- bare W(110) versus amorphous SiO2 with 4.1 OH per nm², initial uptake of HfI4 after the inhibitor butanal (100 Pa; a full layer wherever it stays), precursor at 10 Pa: transition-state theory on optB88-vdW//r²SCAN+rVV10 (no better than guessing on published processes) (remark: r2SCAN+rVV10 missed its lab check on sticking probabilities; first steps on ideal surfaces, not a film's selectivity; one patch of a glass that a learned potential made; the limits are for a further step that takes 1 s or no time; the reference surface relaxed to a lower form; the slab has a lower form; this approach missed its lab check on selectivity; uptake on W(110) is rough) lower limit of log10 of the uptake rate on W(110) over that on SiO2 (150 °C) -28.0, lower limit of log10 of the uptake rate on W(110) over that on SiO2 (250 °C) -24.6, lower limit of log10 of the uptake rate on W(110) over that on SiO2 (350 °C) -23.5, upper limit of log10 of the uptake rate on W(110) over that on SiO2 (150 °C) -4.0, upper limit of log10 of the uptake rate on W(110) over that on SiO2 (250 °C) -4.3, upper limit of log10 of the uptake rate on W(110) over that on SiO2 (350 °C) -4.5